Relaxed structures from a DFT study of Zn on Si's site near the interface of amorphous SiO2 on amorphous InGaZnO4

They can include metastable forms and reference structures, such as a clean host or a free molecule. Learned potentials proposed many of the starting structures, and made any amorphous part.

A periodic cell (Ga20In20O150Si34Zn21), relaxed in r2SCAN:
245
Lattice="11 0 0 0 11 0 0 0 26.3236" pbc="T T T"
O 6.936 4.477 0.114
O 4.398 7.295 0.087
Si 9.274 10.088 0.131
O 7.584 9.954 0.175
O 4.646 10.22 0.198
O 6.647 1.843 0.383
Zn 0.627 5.692 0.362
O 9.7 0.559 0.503
O 4.622 3.775 0.539
Zn 8.784 2.168 0.554
Ga 6.214 0.107 0.728
O 2.14 2.319 0.713
O 1.58 7.46 0.745
O 9.712 5.991 0.915
O 1.998 10.264 0.907
In 5.503 5.769 1.026
O 6.845 7.366 1.111
O 9.995 9.063 1.192
Zn 3.014 3.802 1.877
In 8.796 7.484 1.937
Ga 0.896 8.776 1.917
O 1.109 4.675 2.13
In 1.876 0.947 2.24
O 9.068 3.211 2.16
O 6.05 10.767 2.513
O 4.331 5.379 2.716
Zn 4.588 9.369 2.685
Ga 10.718 3.598 2.825
O 2.733 8.448 2.921
O 10.916 7.483 3.108
O 6.027 2.823 3.173
O 0.717 10.232 3.224
O 0.471 2.018 3.381
O 3.167 2.53 3.433
Zn 7.886 2.456 3.44
O 3.499 10.923 3.356
O 8.183 8.52 3.677
Ga 5.566 4.479 3.817
Zn 0.852 5.903 3.775
Zn 3.696 6.965 3.769
O 7.03 5.605 3.913
Zn 7.419 10.26 3.851
In 5.046 1.189 4.011
O 8.56 0.815 4.246
Ga 2.254 9.826 4.205
O 5.161 8.214 4.269
O 10.385 4.535 4.464
In 10.643 0.605 4.691
In 9.958 8.177 4.834
O 2.397 6.131 4.935
Zn 6.855 7.394 4.857
Ga 2.564 2.204 5.155
O 6.192 10.881 5.293
O 1.758 0.556 5.431
In 8.43 4.923 5.362
O 4.774 4.587 5.475
O 7.289 3.156 5.602
O 2.661 9.001 5.76
O 10.55 9.847 5.814
O 4.262 1.877 5.92
O 8.582 6.938 5.874
Zn 5.057 9.305 5.981
O 0.18 7.013 6.143
O 10.102 1.878 6.322
O 1.876 3.544 6.279
Zn 10.887 3.669 6.285
Ga 3.149 4.975 6.281
In 7.902 1.222 6.353
Ga 1.887 7.509 6.519
Ga 5.65 3.517 6.756
O 6.223 7.941 6.965
O 9.464 4.76 7.289
In 2.017 10.485 7.282
O 3.008 6.377 7.45
Ga 9.994 6.616 7.531
O 8.157 10.524 7.537
O 6.143 1.834 7.629
O 4.27 10.145 7.583
Ga 4.52 0.967 7.663
O 6.594 4.911 7.694
Zn 10.031 9.834 7.682
O 4.012 3.902 7.912
Ga 7.514 8.835 7.914
O 2.766 1.256 8.245
O 1.573 8.627 8.214
Zn 10.37 1.679 8.329
O 9.211 8.122 8.307
Zn 5.671 6.605 8.374
O 0.324 0.012 8.479
O 8.503 2.219 8.472
Ga 2.41 3.035 8.46
Ga 7.979 4.025 8.602
O 0.577 3.244 8.768
O 0.358 6.158 8.8
Ga 6.847 1.452 9.418
In 2.288 6.953 9.407
O 4.356 7.625 9.494
O 6.846 9.068 9.633
O 5.061 0.702 9.708
Ga 10.785 4.665 9.669
In 4.768 9.606 9.749
Zn 4.862 4.112 9.838
O 6.643 3.285 9.943
O 8.949 4.912 9.928
Zn 0.935 9.633 9.975
O 3.155 3.046 10.258
O 6.266 6.081 10.433
O 3.474 5.566 10.589
O 2.846 10.117 10.74
O 10.325 10.325 10.835
O 7.698 0.69 10.879
In 8.379 9.597 10.919
In 3.153 1.125 10.951
O 1.39 8.011 11.093
Ga 7.922 5.853 11.211
O 0.547 4.974 11.33
Ga 4.771 6.735 11.323
O 9.785 2.536 11.399
Zn 2.377 4.265 11.541
O 8.95 7.316 11.654
Ga 10.587 0.908 11.79
In 7.757 2.677 11.811
O 1.284 1.604 11.95
O 4.763 8.506 12.044
In 0.151 6.907 12.344
O 5.729 2.518 12.367
Zn 10.588 3.842 12.614
O 7.62 4.658 12.588
In 2.699 8.949 12.731
O 7.585 9.479 12.85
O 3.612 1.109 13.041
O 4.572 5.723 13.077
O 9.92 0.07 13.363
O 2.195 6.878 13.389
Si 5.109 1.534 13.535
O 2.456 4.176 13.471
Ga 5.755 9.2 13.531
O 10.239 5.51 13.634
Zn 8.512 7.887 13.559
O 5.94 0.14 13.66
Zn 7.916 0.226 13.709
O 10.408 8.406 13.655
O 1.363 10.188 13.748
In 5.964 4.236 13.89
Si 3.119 5.633 13.902
In 1.906 2.021 13.985
O 8.224 2.121 14.007
O 10.866 2.689 14.132
Si 10.823 9.903 14.109
O 6.623 7.734 14.378
O 4.079 9.244 14.509
O 5.089 2.547 14.772
Si 9.477 2.563 14.973
Si 9.771 5.478 15.183
O 8.65 6.665 15.381
O 9.115 4.046 15.534
O 6.374 5.288 15.543
O 3.435 5.671 15.486
Si 6.996 6.731 15.615
O 10.32 10.029 15.657
O 2.117 2.04 15.964
O 0.045 5.758 16.117
Si 4.052 9.72 16.081
O 9.735 1.553 16.201
O 5.369 10.633 16.283
O 7.876 10.811 16.448
O 2.74 10.545 16.501
Si 9.486 0.013 16.628
Si 3.59 5.15 17.021
O 6.652 7.423 17.027
Si 2.469 1.03 17.145
O 4.383 3.766 17.069
O 4.22 8.478 17.085
Si 6.502 0.231 17.247
O 6.298 1.829 17.403
O 2.086 5.002 17.622
Si 0.561 5.535 17.626
Si 5.266 7.529 17.872
O 3.778 1.454 18.023
Si 4.953 2.57 17.968
O 4.465 6.138 17.968
O 9.928 10.722 18.141
O 1.253 0.942 18.203
O 0.495 6.982 18.349
O 10.564 4.508 18.388
O 6.484 10.579 18.729
Si 10.896 0.694 19.015
O 10.018 2.039 19.209
O 5.751 8.125 19.303
O 5.356 3.155 19.433
O 2.547 8.078 19.621
Si 10.325 3.548 19.668
Si 1.106 7.349 19.791
Si 5.825 9.657 19.878
O 4.27 10.022 20.178
O 0.229 0.026 20.434
O 3.115 4.035 20.398
O 0.661 3.458 20.55
O 9.116 4.104 20.609
O 1.287 5.99 20.632
O 0.139 8.386 20.572
Si 4.689 3.915 20.687
Si 3.307 8.886 20.81
O 5.218 5.429 20.913
Si 1.746 4.506 21.1
Si 0.588 9.75 21.343
O 6.604 9.832 21.275
O 4.14 7.813 21.686
O 2.171 9.643 21.677
O 4.933 3.061 22.043
Si 5.084 6.557 22.079
Si 8.815 3.93 22.188
O 6.613 7.073 22.262
O 7.516 3.014 22.42
O 1.832 4.488 22.691
O 10.824 9.894 22.741
Si 6.695 10.374 22.817
O 6.042 0.856 22.94
O 10.119 3.309 22.917
O 8.571 5.381 22.916
O 9.002 8.018 22.887
Si 6.099 2.462 22.981
Si 7.919 6.858 23.147
O 8.292 10.57 23.087
Si 9.439 9.492 23.425
O 4.568 5.937 23.476
O 6.05 9.38 23.901
Zn 3.119 4.869 23.971
O 5.867 2.994 24.497
Si 10.526 3.354 24.487
O 3.104 3.172 24.72
O 0.638 2.237 24.838
O 7.575 6.832 24.751
O 10.843 4.86 25.041
O 9.682 9.467 25.016
O 2.768 0.594 25.121
O 2.812 8.856 25.184
O 9.081 3.128 25.257
O 2.373 5.99 25.349
Si 2.158 2.092 25.409
In 8.715 5.235 25.631
In 6.251 8.349 25.634
Si 2.811 7.413 25.962
Si 3.058 10.258 25.982
Si 5.939 3.207 26.09

A periodic cell (Ga20In20O150Si34Zn21, net moment 2 μB), relaxed in r2SCAN:
245
Lattice="11 0 0 0 11 0 0 0 26.3236" pbc="T T T"
O 6.596 4.431 0.161
Si 9.504 10.251 0.188
O 6.755 1.723 0.315
O 7.882 10.08 0.42
O 4.556 10.309 0.449
O 4.431 3.043 0.515
Zn 8.711 2.134 0.64
Zn 0.233 5.861 0.594
O 1.459 7.408 0.574
O 10.018 0.702 0.701
O 6.489 7.557 0.696
Ga 6.271 10.985 0.768
O 1.863 2.426 0.893
O 1.835 10.287 0.857
O 9.327 6.195 0.971
O 10.163 9.098 1.123
In 5.459 5.864 1.315
In 8.386 7.932 1.438
In 0.87 0.865 1.8
Ga 0.917 8.679 1.94
Zn 2.515 3.844 2.082
O 8.871 3.306 2.153
O 0.735 4.778 2.208
O 3.798 5.374 2.496
Zn 4.434 9.542 2.571
O 6.07 10.738 2.564
O 2.645 8.593 2.84
Ga 10.448 3.664 2.969
O 5.784 2.742 3.155
O 6.331 5.535 3.247
O 0.011 7.531 3.173
O 0.548 10.296 3.239
O 3.443 0.105 3.407
O 0.342 2.111 3.388
O 8.057 8.582 3.358
Zn 7.65 2.684 3.489
Ga 4.874 4.269 3.7
Zn 3.479 7.036 3.686
O 3.165 3.163 3.785
Zn 7.522 10.342 3.837
Zn 0.687 5.902 3.917
In 5.103 1.061 4.112
Ga 2.171 10.036 4.146
O 8.483 1.004 4.176
Zn 6.65 7.248 4.177
O 4.992 8.249 4.199
O 10.213 4.565 4.605
In 10.549 0.66 4.728
In 9.727 8.131 4.68
O 2.291 6.168 4.969
Ga 2.546 2.22 5.203
O 8.156 6.913 5.368
O 6.313 10.818 5.373
O 1.638 0.63 5.47
O 7.223 3.19 5.516
O 4.771 4.715 5.514
In 8.25 4.955 5.633
O 2.351 9.067 5.677
O 9.819 9.93 5.673
O 4.249 1.852 5.951
Zn 5.19 9.198 5.97
O 10.982 7.131 6.164
In 7.893 1.205 6.325
O 10.031 1.927 6.339
Ga 3.117 5.007 6.292
O 1.859 3.548 6.421
Zn 10.851 3.712 6.355
Ga 1.766 7.525 6.467
Ga 5.6 3.528 6.739
O 6.216 8.003 7.168
In 2.072 10.473 7.299
O 9.489 4.888 7.363
O 2.868 6.397 7.439
O 4.255 10.111 7.493
O 6.181 1.873 7.576
O 6.69 4.896 7.634
Zn 9.951 9.885 7.598
Ga 4.585 0.924 7.691
Ga 10.113 6.657 7.729
O 4.051 3.929 7.938
O 7.989 10.723 7.905
Ga 7.473 8.93 8.064
O 9.181 8.165 8.226
O 1.546 8.607 8.232
O 2.816 1.237 8.298
Zn 10.401 1.675 8.332
Ga 2.428 3.032 8.429
Zn 5.787 6.584 8.439
O 0.299 10.986 8.352
O 8.567 2.266 8.505
Ga 7.944 4.004 8.712
O 0.59 3.219 8.82
O 0.384 6.144 8.955
Ga 7.025 1.284 9.309
In 2.342 6.951 9.422
O 4.393 7.577 9.513
O 5.178 0.619 9.617
Ga 10.795 4.596 9.761
O 6.889 8.975 9.822
In 4.814 9.552 9.761
O 6.652 3.195 9.931
Zn 4.883 4.031 9.871
O 8.966 4.904 9.98
Zn 0.944 9.583 9.951
O 3.175 3.019 10.253
O 6.311 6.021 10.448
O 3.502 5.53 10.611
O 2.894 10.085 10.704
O 10.376 10.336 10.798
O 7.759 0.661 10.908
In 3.146 1.091 10.896
In 8.445 9.6 11.024
O 1.447 7.991 11.123
Ga 7.958 5.842 11.273
Ga 4.808 6.685 11.336
O 9.81 2.545 11.416
O 0.578 4.925 11.398
Zn 2.411 4.224 11.56
O 9.008 7.287 11.698
Ga 10.612 0.909 11.774
In 7.766 2.63 11.781
O 1.311 1.597 11.931
O 4.81 8.464 12.047
O 5.752 2.517 12.379
In 0.227 6.865 12.373
O 7.675 4.606 12.612
Zn 10.582 3.822 12.677
In 2.755 8.919 12.725
O 3.64 1.076 12.989
O 7.669 9.453 12.957
O 4.636 5.676 13.085
O 9.973 0.051 13.34
O 2.262 6.843 13.406
Si 5.129 1.488 13.507
O 2.516 4.14 13.49
Ga 5.822 9.145 13.529
O 5.966 0.103 13.616
Zn 8.599 7.845 13.61
O 10.495 8.39 13.648
O 10.309 5.495 13.698
O 1.437 10.193 13.724
Zn 7.949 0.214 13.784
In 6.018 4.184 13.91
Si 3.185 5.595 13.909
In 1.946 1.98 13.963
O 8.265 2.099 14.055
Si 10.896 9.897 14.077
O 10.911 2.649 14.167
O 6.657 7.634 14.347
O 4.149 9.186 14.507
O 5.115 2.483 14.763
Si 9.524 2.532 15.014
Si 9.832 5.452 15.241
O 8.706 6.641 15.412
O 3.519 5.646 15.492
O 9.183 4.016 15.585
O 6.456 5.216 15.569
Si 7.044 6.676 15.607
O 10.411 10.014 15.628
O 2.245 2.036 15.934
Si 4.133 9.676 16.069
O 9.794 1.52 16.242
O 0.085 5.741 16.202
O 5.468 10.566 16.261
O 7.964 10.75 16.445
O 2.841 10.535 16.467
Si 9.575 10.963 16.622
O 4.489 3.739 17.049
Si 3.676 5.111 17.019
O 6.696 7.399 17.002
Si 2.587 1.019 17.11
O 4.263 8.45 17.101
Si 6.586 0.185 17.228
O 6.398 1.787 17.361
O 2.178 4.95 17.619
Si 0.641 5.431 17.68
Si 5.071 2.548 17.944
Si 5.324 7.498 17.861
O 3.888 1.437 18.01
O 4.539 6.1 17.979
O 1.357 0.91 18.143
O 10.047 10.613 18.113
O 10.713 4.319 18.4
O 0.535 6.816 18.51
O 6.54 10.557 18.719
Si 0.043 0.561 18.978
O 10.156 1.874 19.262
O 5.828 8.091 19.287
O 5.52 3.155 19.392
Si 10.489 3.379 19.695
O 2.606 7.936 19.698
Si 1.178 7.194 19.932
Si 5.863 9.628 19.85
O 4.291 9.961 20.116
O 3.266 4.027 20.274
O 0.459 10.843 20.341
O 0.82 3.323 20.594
Si 4.822 3.887 20.649
O 9.25 3.903 20.597
O 0.223 8.238 20.72
O 1.389 5.862 20.813
Si 3.395 8.809 20.817
O 5.371 5.38 20.997
Si 1.926 4.362 21.121
O 6.609 9.807 21.26
Si 0.71 9.647 21.372
O 4.326 7.797 21.667
O 2.284 9.522 21.748
O 5.041 2.997 21.982
Si 5.335 6.599 22.055
Si 8.942 3.904 22.175
O 6.856 7.167 22.167
O 7.612 3.048 22.505
O 8.789 5.444 22.642
O 2.264 4.193 22.669
O 10.896 9.971 22.704
Si 6.721 10.319 22.806
O 6.122 0.822 22.917
Si 6.185 2.425 22.961
O 10.208 3.36 23.025
O 8.318 10.511 23.045
Si 8.131 6.828 23.095
O 9.197 8.028 23.139
Si 9.55 9.579 23.462
O 4.904 6.155 23.575
Zn 3.214 5.153 23.942
O 6.068 9.377 23.937
O 5.856 2.919 24.469
O 2.112 6.57 24.524
Si 10.551 3.452 24.607
O 7.592 6.595 24.623
O 0.777 2.438 24.883
In 5.724 7.677 25.007
O 9.884 9.869 25.01
O 3.137 3.611 25.201
O 10.725 4.954 25.224
O 2.896 9.043 25.228
O 2.867 0.843 25.327
O 9.096 3.086 25.34
Si 2.233 2.335 25.621
Si 2.611 7.495 25.724
In 8.504 5.101 25.8
Si 5.856 3.012 26.073
Si 3.052 10.415 26.094
O 4.092 6.94 26.207

A periodic cell (Ga20In20O150Si34Zn21, charge -2), relaxed in r2SCAN:
245
Lattice="11 0 0 0 11 0 0 0 26.3236" pbc="T T T"
O 6.907 4.396 0.244
O 4.34 7.083 0.24
Si 9.4 10.164 0.165
Zn 0.619 5.613 0.258
O 7.784 10.18 0.281
O 6.573 1.762 0.379
O 4.479 10.224 0.42
Zn 8.629 2.04 0.523
O 9.982 0.617 0.635
O 1.995 2.203 0.652
O 4.595 3.726 0.71
Ga 6.183 10.976 0.714
O 6.87 7.323 0.801
O 1.8 10.14 0.845
O 9.712 5.947 0.895
O 1.577 7.348 0.861
O 10.091 9.068 1.15
In 5.673 5.73 1.417
In 0.853 0.809 1.67
In 8.759 7.547 1.676
Zn 2.855 3.64 1.782
Ga 0.907 8.677 1.982
O 8.994 3.175 2.058
O 1.014 4.63 2.064
Zn 4.374 9.547 2.531
O 6.026 10.716 2.526
O 4.07 5.506 2.716
Ga 10.6 3.636 2.777
O 2.634 8.607 2.962
O 10.883 7.479 3.133
O 5.879 2.733 3.218
O 0.54 10.277 3.21
O 0.425 2.062 3.297
O 3.428 0.129 3.387
Zn 7.74 2.584 3.355
O 8.111 8.532 3.395
O 6.682 5.438 3.537
Zn 0.847 5.883 3.635
O 3.256 3.116 3.666
Ga 4.947 4.233 3.779
Zn 3.559 7.079 3.765
Zn 7.493 10.297 3.76
O 8.486 0.949 4.136
In 5.1 1.056 4.098
O 5.051 8.291 4.247
Ga 2.16 10.076 4.164
Zn 6.698 7.312 4.306
O 10.246 4.568 4.395
In 10.552 0.672 4.662
In 9.765 8.148 4.757
O 2.254 6.19 4.953
Ga 2.528 2.238 5.091
In 8.228 4.962 5.203
O 6.33 10.829 5.346
O 1.627 0.643 5.434
O 8.22 6.949 5.531
O 7.222 3.2 5.604
O 4.732 4.707 5.553
O 2.328 9.092 5.704
O 9.926 9.955 5.695
O 4.197 1.835 5.916
Zn 5.171 9.257 5.98
Zn 10.788 3.757 6.194
O 10.982 7.139 6.193
In 7.881 1.224 6.3
O 10.027 1.953 6.263
O 1.799 3.55 6.311
Ga 3.053 4.995 6.278
Ga 1.753 7.526 6.454
Ga 5.617 3.571 6.763
O 9.371 4.863 7.211
O 6.158 8.026 7.167
In 2.016 10.501 7.288
O 2.856 6.402 7.43
O 4.231 10.145 7.503
O 6.127 1.875 7.578
Zn 9.931 9.888 7.619
Ga 4.521 0.968 7.66
O 6.548 4.928 7.744
Ga 9.996 6.609 7.654
O 7.992 10.708 7.848
O 3.97 3.915 7.928
Ga 7.453 8.927 8.026
Zn 10.384 1.717 8.249
O 9.149 8.155 8.233
O 2.769 1.243 8.299
O 1.552 8.642 8.264
O 0.265 0.019 8.358
O 8.534 2.274 8.441
Zn 5.72 6.61 8.438
Ga 2.391 3.029 8.453
Ga 7.968 4.048 8.573
O 0.572 3.231 8.823
O 0.325 6.147 8.888
Ga 6.971 1.356 9.298
In 2.295 6.956 9.408
O 4.35 7.609 9.529
O 5.126 0.66 9.64
Ga 10.784 4.621 9.744
In 4.775 9.588 9.706
Zn 4.884 4.06 9.825
O 6.851 9.008 9.784
O 6.659 3.229 9.903
O 8.948 4.917 9.917
Zn 0.951 9.609 9.96
O 3.174 3.033 10.27
O 6.287 6.065 10.47
O 3.482 5.556 10.608
O 2.886 10.112 10.747
O 10.378 10.344 10.82
O 7.745 0.694 10.867
In 3.197 1.116 10.947
In 8.425 9.641 10.947
O 1.438 7.996 11.131
Ga 7.948 5.851 11.23
Ga 4.783 6.716 11.342
O 9.805 2.552 11.416
O 0.568 4.948 11.384
Zn 2.409 4.247 11.564
In 7.747 2.672 11.733
O 9.007 7.289 11.673
Ga 10.628 0.927 11.776
O 1.326 1.607 11.961
O 4.792 8.478 12.084
O 5.752 2.53 12.373
In 0.205 6.887 12.37
O 7.677 4.631 12.592
Zn 10.561 3.841 12.661
In 2.75 8.936 12.739
O 7.649 9.484 12.88
O 3.652 1.117 13.049
O 4.628 5.705 13.1
O 9.985 0.077 13.353
O 2.252 6.868 13.435
Si 5.152 1.542 13.545
O 2.506 4.175 13.499
Ga 5.823 9.194 13.53
O 5.982 0.143 13.645
Zn 8.569 7.876 13.562
Zn 7.961 0.256 13.671
O 10.264 5.513 13.673
O 10.459 8.403 13.654
O 1.423 10.17 13.768
In 6.031 4.21 13.916
Si 3.183 5.623 13.931
In 1.956 2.038 13.99
O 8.273 2.122 14.035
Si 10.873 9.903 14.1
O 10.915 2.688 14.167
O 6.704 7.728 14.398
O 4.177 9.246 14.541
O 5.151 2.526 14.803
Si 9.523 2.548 15.002
Si 9.823 5.464 15.228
O 3.523 5.662 15.514
O 8.72 6.66 15.454
O 9.166 4.03 15.577
O 6.444 5.288 15.559
Si 7.063 6.731 15.642
O 10.352 10.015 15.643
O 2.235 2.102 15.966
O 0.123 5.719 16.131
Si 4.165 9.752 16.095
O 9.801 1.532 16.224
O 5.482 10.66 16.327
O 2.86 10.604 16.467
O 7.962 10.795 16.594
Si 9.572 10.991 16.661
O 6.708 7.435 17.049
Si 2.608 1.081 17.128
O 4.509 3.805 17.133
Si 3.679 5.165 17.057
O 4.293 8.529 17.13
Si 6.58 0.258 17.334
O 6.412 1.862 17.484
O 2.172 5.01 17.638
Si 0.644 5.528 17.644
Si 5.333 7.566 17.905
O 3.9 1.486 18.038
Si 5.067 2.613 18.045
O 4.527 6.18 18.004
O 10.111 10.662 18.136
O 1.405 0.945 18.183
O 0.561 7.005 18.312
O 10.669 4.491 18.414
O 6.495 10.629 18.826
Si 0.068 0.657 18.994
O 10.184 1.988 19.154
O 5.822 8.156 19.337
O 5.441 3.187 19.523
Si 10.438 3.488 19.669
O 2.603 8.032 19.668
Si 1.14 7.333 19.782
Si 5.833 9.679 19.951
O 4.263 9.997 20.215
O 3.164 4.059 20.332
O 0.435 0.007 20.408
O 9.109 3.893 20.506
O 0.72 3.448 20.623
O 1.263 5.951 20.559
O 0.176 8.385 20.556
Si 4.69 3.881 20.786
Si 3.354 8.825 20.87
Si 1.82 4.527 21.136
O 5.249 5.351 21.192
Si 0.655 9.726 21.348
O 6.552 9.865 21.375
O 4.246 7.791 21.727
O 2.211 9.534 21.766
O 4.881 2.938 22.095
Si 8.822 3.849 22.093
Si 5.235 6.602 22.222
O 6.781 7.142 22.206
O 7.45 3.069 22.432
O 8.762 5.397 22.578
O 2.039 4.634 22.668
O 10.823 9.967 22.685
O 10.062 3.167 22.872
Si 6.675 10.338 22.944
Si 8.107 6.783 23.047
O 9.157 8.003 23.003
O 6.079 0.844 23.127
Si 6.08 2.459 23.072
O 8.28 10.51 23.14
Si 9.501 9.522 23.461
O 4.856 6.227 23.758
O 6.049 9.339 24.04
Zn 3.222 4.819 24.099
Si 10.476 3.208 24.442
O 5.89 3.078 24.558
O 7.688 6.551 24.606
O 0.644 2.138 24.738
O 3.213 3.03 24.747
O 10.736 4.715 25.008
O 9.848 9.664 25.023
O 2.689 0.456 25.104
O 9.036 2.92 25.214
In 5.886 7.628 25.181
Si 2.182 2.019 25.325
O 2.272 5.951 25.335
O 2.867 8.722 25.275
In 8.689 5.04 25.709
Si 2.977 10.168 26.024
Si 2.779 7.271 26.07
Si 5.854 3.18 26.18

A periodic cell (Ga20In20O150Si34Zn21, charge -1, net moment 1 μB), relaxed in r2SCAN:
245
Lattice="11 0 0 0 11 0 0 0 26.3236" pbc="T T T"
O 6.604 4.439 0.173
Si 9.491 10.264 0.194
O 6.728 1.739 0.335
O 7.873 10.099 0.43
O 4.417 3.111 0.546
Zn 0.281 5.875 0.514
O 4.544 10.325 0.475
Zn 8.69 2.138 0.634
O 1.485 7.422 0.615
O 10.005 0.711 0.716
O 6.534 7.545 0.679
Ga 6.263 10.994 0.773
O 1.857 2.42 0.887
O 1.831 10.296 0.871
O 9.371 6.188 0.965
O 10.163 9.11 1.12
In 5.455 5.884 1.303
In 8.416 7.913 1.438
In 0.857 0.875 1.8
Ga 0.927 8.688 1.936
Zn 2.556 3.844 2.041
O 8.881 3.315 2.144
O 0.763 4.786 2.176
O 3.807 5.398 2.509
Zn 4.422 9.565 2.562
O 6.07 10.748 2.574
Ga 10.467 3.686 2.938
O 2.647 8.618 2.864
O 5.793 2.755 3.17
O 6.344 5.546 3.246
O 0.014 7.556 3.182
O 0.542 10.313 3.249
O 3.443 0.129 3.425
O 0.345 2.129 3.388
O 8.068 8.586 3.353
Zn 7.661 2.7 3.481
Ga 4.883 4.287 3.698
Zn 3.488 7.054 3.682
O 3.167 3.187 3.779
Zn 7.529 10.347 3.83
Zn 0.717 5.915 3.86
In 5.117 1.068 4.117
O 8.484 1.015 4.17
Zn 6.658 7.26 4.167
O 5 8.262 4.205
Ga 2.17 10.053 4.151
O 10.225 4.59 4.578
In 10.55 0.674 4.723
In 9.732 8.146 4.686
O 2.288 6.186 4.966
Ga 2.552 2.227 5.186
O 8.157 6.93 5.377
O 6.327 10.825 5.378
O 1.637 0.645 5.475
O 7.234 3.206 5.517
O 4.774 4.728 5.515
In 8.264 4.97 5.611
O 2.34 9.082 5.684
O 9.8 9.951 5.679
O 4.251 1.863 5.949
Zn 5.199 9.206 5.968
O 10.978 7.159 6.179
In 7.903 1.217 6.319
O 10.039 1.95 6.325
Zn 10.86 3.731 6.318
Ga 3.114 5.015 6.279
O 1.865 3.555 6.415
Ga 1.765 7.532 6.464
Ga 5.606 3.541 6.737
O 6.216 8.012 7.177
O 9.499 4.896 7.349
In 2.074 10.485 7.302
O 2.858 6.396 7.437
O 4.258 10.118 7.487
O 6.187 1.883 7.567
O 6.694 4.906 7.636
Zn 9.953 9.895 7.602
Ga 4.592 0.932 7.687
Ga 10.11 6.665 7.732
O 4.06 3.936 7.943
O 7.976 10.736 7.917
Ga 7.473 8.936 8.07
O 9.182 8.178 8.235
O 1.559 8.618 8.243
O 2.824 1.245 8.299
Zn 10.419 1.695 8.313
O 0.3 10.998 8.347
Ga 2.439 3.039 8.429
Zn 5.792 6.582 8.44
O 8.578 2.267 8.489
Ga 7.947 4 8.703
O 0.605 3.229 8.827
O 0.379 6.157 8.964
Ga 7.047 1.266 9.29
In 2.345 6.954 9.422
O 4.398 7.575 9.511
O 5.19 0.616 9.605
Ga 10.798 4.602 9.759
O 6.891 8.968 9.828
In 4.816 9.552 9.753
O 6.664 3.19 9.918
Zn 4.896 4.022 9.879
O 8.968 4.907 9.969
Zn 0.956 9.585 9.956
O 3.186 3.02 10.257
O 6.308 6.01 10.453
O 3.494 5.534 10.615
O 2.904 10.089 10.707
O 10.387 10.33 10.8
O 7.772 0.65 10.895
In 3.159 1.095 10.909
In 8.453 9.598 11.023
O 1.455 7.99 11.13
Ga 7.956 5.825 11.277
Ga 4.807 6.678 11.342
O 9.799 2.542 11.415
O 0.576 4.921 11.401
Zn 2.41 4.221 11.562
O 9.01 7.27 11.698
Ga 10.613 0.911 11.768
In 7.748 2.614 11.773
O 1.313 1.6 11.93
O 4.81 8.457 12.047
O 5.737 2.497 12.352
In 0.233 6.859 12.375
O 7.674 4.588 12.613
Zn 10.564 3.819 12.674
In 2.759 8.916 12.728
O 3.635 1.068 13.001
O 7.677 9.446 12.955
O 4.639 5.666 13.087
O 9.974 0.049 13.334
O 2.265 6.838 13.411
Si 5.131 1.49 13.506
O 2.516 4.138 13.492
Ga 5.825 9.144 13.523
O 5.966 0.096 13.598
Zn 8.599 7.833 13.605
O 10.494 8.386 13.64
O 10.314 5.49 13.704
O 1.434 10.185 13.725
Zn 7.946 0.211 13.777
In 6.011 4.151 13.921
Si 3.189 5.59 13.913
In 1.95 1.984 13.971
O 8.264 2.09 14.059
Si 10.892 9.893 14.071
O 10.908 2.646 14.162
O 6.655 7.628 14.337
O 4.154 9.181 14.507
O 5.119 2.459 14.775
Si 9.525 2.524 15.014
Si 9.831 5.445 15.246
O 8.703 6.635 15.406
O 3.52 5.644 15.494
O 9.181 4.008 15.584
O 6.456 5.21 15.563
Si 7.04 6.67 15.599
O 10.397 10.005 15.62
O 2.204 2.036 15.948
Si 4.137 9.68 16.065
O 9.8 1.511 16.241
O 0.075 5.737 16.214
O 5.472 10.57 16.255
O 2.843 10.54 16.448
O 7.961 10.754 16.456
Si 9.573 10.956 16.623
Si 3.671 5.113 17.025
O 6.693 7.4 16.989
Si 2.579 1.016 17.11
O 4.481 3.74 17.056
O 4.265 8.459 17.104
Si 6.58 0.193 17.233
O 6.395 1.793 17.373
O 2.173 4.957 17.617
Si 0.631 5.42 17.694
Si 5.327 7.501 17.858
O 3.884 1.433 18.002
Si 5.062 2.55 17.953
O 4.54 6.106 17.974
O 10.053 10.591 18.107
O 1.365 0.874 18.157
O 10.712 4.293 18.398
O 0.513 6.801 18.527
O 6.524 10.561 18.722
Si 0.044 0.535 18.983
O 10.153 1.849 19.25
O 5.843 8.09 19.279
O 5.498 3.148 19.404
Si 10.496 3.351 19.697
O 2.594 7.886 19.717
Si 5.846 9.626 19.85
Si 1.16 7.15 19.959
O 4.267 9.932 20.09
O 3.252 4.055 20.282
O 0.446 10.813 20.346
O 0.827 3.277 20.583
O 9.242 3.866 20.587
Si 4.798 3.884 20.665
O 0.216 8.213 20.739
O 1.343 5.815 20.824
Si 3.391 8.775 20.815
O 5.389 5.364 21.01
Si 1.913 4.321 21.176
O 6.577 9.823 21.263
Si 0.71 9.622 21.382
O 4.349 7.788 21.657
O 2.286 9.5 21.747
O 5.022 2.976 21.986
Si 5.352 6.586 22.066
Si 8.933 3.899 22.165
O 6.876 7.168 22.155
O 7.583 3.083 22.516
O 8.821 5.452 22.6
O 2.197 4.128 22.703
O 10.909 9.96 22.719
Si 6.724 10.322 22.812
O 6.139 0.829 22.945
Si 6.167 2.435 22.978
O 10.181 3.325 23.015
O 8.329 10.504 23.009
Si 8.147 6.817 23.086
O 9.205 8.025 23.157
Si 9.552 9.577 23.463
O 4.921 6.157 23.578
Zn 3.138 5.164 23.923
O 6.093 9.374 23.949
O 5.829 2.92 24.488
Si 10.532 3.426 24.594
O 2.083 6.588 24.555
O 7.607 6.563 24.608
O 0.75 2.405 24.887
In 5.727 7.649 24.99
O 9.863 9.897 25.011
O 3.118 3.604 25.205
O 10.701 4.923 25.213
O 2.895 9.053 25.235
O 2.864 0.84 25.328
O 9.073 3.06 25.326
Si 2.212 2.325 25.61
Si 2.612 7.492 25.719
In 8.516 5.091 25.809
Si 5.832 3.035 26.093
Si 3.045 10.415 26.1
O 4.11 6.988 26.245
